DFT results

compound & space group & system & functional & result \\
\hline
PtVO4 & No. 109 & gap: HSE06, wavelength: 589, thickness: 500 & r²SCAN+U & theoretical Kane energy E_P of the lowest direct interband transition 0.05 eV \\
Na2ZrSe3 & C2/m & gap: HSE06, wavelength: 589, thickness: 500 & r2SCAN & theoretical Kane energy E_P of the lowest direct interband transition 0.00 eV \\
YAlCO & No. 186 & - & r2SCAN & theoretical Kane energy E_P of the lowest direct interband transition 0.31 eV \\
Ga2TeS & No. 156 & - & r2SCAN & theoretical Kane energy E_P of the lowest direct interband transition 1.10 eV \\
thortveitite-type In2Si2O7 & - & - & r2SCAN & theoretical Kane energy E_P of the lowest direct interband transition 1.10 eV \\
spinel Ag2WO4 & - & gap: HSE06, wavelength: 589, thickness: 500 & r2SCAN & theoretical Kane energy E_P of the lowest direct interband transition 0.00 eV \\
CuNiMnO4 & No. 74 & - & r²SCAN+U & theoretical Kane energy E_P of the lowest direct interband transition 0.14 eV; theoretical blueshift of the optical absorption onset from the electronic band gap 0.11 eV; Δn at 589 nm 0.444; optical constant n at 589 nm 2.82 \\
Zn2Ti3O8 & No. 186 & gap: HSE06, wavelength: 450, thickness: 500 & r2SCAN & theoretical Kane energy E_P of the lowest direct interband transition 0.22 eV \\
As4Te3S3 & Pmc21 & - & r2SCAN & theoretical Kane energy E_P of the lowest direct interband transition 0.87 eV \\
La3GaSe6 & Cmc21 & - & r2SCAN & theoretical Kane energy E_P of the lowest direct interband transition 0.04 eV \\
CuV2O6 & No. 2 & - & r²SCAN+U & theoretical Kane energy E_P of the lowest direct interband transition 0.00 eV; theoretical blueshift of the optical absorption onset from the electronic band gap 0.16 eV; Δn at 589 nm 0.577; optical constant n at 589 nm 2.84 \\
inverse spinel NiFe2O4 & Imma & gap: HSE06, wavelength: 589, thickness: 500 & r²SCAN+U & theoretical Kane energy E_P of the lowest direct interband transition 0.54 eV \\